Within r²SCAN, Ag alloyed with F (T = 500 K) is found to have a free energy of segregation to grain boundaries of -0.729 eV, a segregation energy at the deepest site of -0.945 eV and a volume added per dissolved atom of -2.34 Å³.